Calculated properties

We ran r2SCAN on a Zn atom (bonded to 5 O at 1.95 to 2.28 Å) in amorphous phase of InGaZnO₄ (3 K/ps quench) (sample 8, generated by quenching, no defect introduced) (remark: such values missed their lab check; a learned potential made the glass; the sign means little, as η is near 1) and found that its quadrupole coupling C_Q of ⁶⁷Zn is -14.1 MHz and its field-gradient asymmetry η is 0.90. When a Zn atom (bonded to 3 O; to 4 O without the defect; 2.25 Å from the defect) at interstitial H (charge -1; as a hydroxyl; nearest metals Zn at 2.2 Å, Zn at 2.3 Å, Zn at 2.4 Å, Zn at 2.6 Å and In at 2.8 Å) in amorphous In-Zn oxide (In:Zn = 1:3) is calculated with HSE06 on r2SCAN geometries (remark: such values missed their lab check; a learned potential made the glass; it may ionize in a larger cell; metals trap two of the electrons, and in HSE06 such forms are almost never as stable as charge +1), the quadrupole coupling C_Q of ⁶⁷Zn is 28.1 MHz.